Computed values

Crystal & Symmetry & System & Functional & Remark & Volume [Å³ per atom] \\
\hline
SbGaPAs & #160 & - & PBE & - & 29.3 \\
titanium vanadium oxide Ti$_3$VO$_8$ & #115 & under 2.5 GPa pressure & RPBE & - & 11.6 \\
lanthanum iron aluminum oxide La$_2$FeAlO$_6$ & #123 & under 20 GPa pressure & CHGNet 0.3.0 (machine-learned potential) & - & 10.7 \\
CdIn2SnO6 & P-6m2 & - & PBE & - & 14.4 \\
intermetallic MoAg & #11 & - & EAM (force field) & doubtful & 17.5 \\
manganese oxide Mn$_6$O & #162 & ε_[0001] = +1.5%, uniaxial & PBEsol & - & 9.9 \\
mercury bismuth oxide HgBi$_2$O$_6$ & #136 & - & r2SCAN & - & 14.4 \\
Ba$_2$SiN$_2$Cl$_2$ & #12 & under 2 GPa pressure & revPBE & - & 25.9 \\